DFT results

crystal  case  theory  remark  stable charge state at the a-Al2O3 VBM [e]  equilibrium defect charge in the n-type limit, E_F = E_C of amorphous Al2O3 [e]
O-vacancy defect near the interface of an amorphous Al2O3 film on amorphous SiO2  a-SiO2 side, 5.9 Å from interface 1, site with 2 Si nearest neighbors  TASK  one site in one model; shallow levels aren't counted  2  -2